Calculated properties

| compound | symmetry | system | method | electron affinity [eV] |
|---|---|---|---|---|
| barium strontium bismuth oxide (Ba3SrBiO6) | R-3 | (11-20) slab, terminated by Ba2O over O, from the bulk band edges | hybrid DFT (HSE06) | 1.25 |
| Y2CrS4 | Pca21 | (100) surface, ending in S over 2 S, from the bulk band edges | hybrid DFT (HSE06) | 4.13 |
| SrAlB3O7 | Cmme | (010) slab, terminated by B over O, from the bulk band edges | hybrid DFT (HSE06) | 1.96 |
| hexagonal BaAl2O4 | P63 | (10-10) slab, terminated by O over 2 Al, from the bulk band edges | DFT (r2SCAN) | 2.16 |
| beryllium cadmium tin phosphide (BeCdSn2P4) | I-4 | (001) slab, terminated by half a plane of P over BeSn, from the bulk band edges | DFT (r2SCAN) | 4.29 |
| calcium lanthanum selenide (CaLa2Se4) | I-42d | (100) slab, terminated by half a plane of Se over La, 2 Se and 2 La, from the bulk band edges | r2SCAN+rVV10 | 2.87 |
| barium arsenide (BaAs2) | Pc | (001) slab, terminated by As over As and BaAs, from the bulk band edges | hybrid DFT (HSE06) | 3.12 |
| zinc indium gallium oxide (ZnInGaO4) | Cmcm | (010) slab, terminated by 2 O over ZnGa, from the bulk band edges | hybrid DFT (HSE06) | 6.50 |
| lutetium molybdenum oxide (LuMoO4) | C2/c | (110) slab, terminated by LuO over O, from the bulk band edges | hybrid DFT (HSE06) | 2.40 |
| MgB2S4O16 | C2/c | (001) surface, ending in O over SO, from the bulk band edges | hybrid DFT (HSE06) | 2.11 |
| SrFe2(P2O7)2 | P-1 | (112) slab, terminated by O over half a plane of O and O, from the bulk band edges | hybrid DFT (HSE06) | 5.89 |
| aluminum vanadium oxide (AlVO4) | P-1 | (001) slab, terminated by 3 O over Al, from the bulk band edges | hybrid DFT (HSE06) | 4.12 |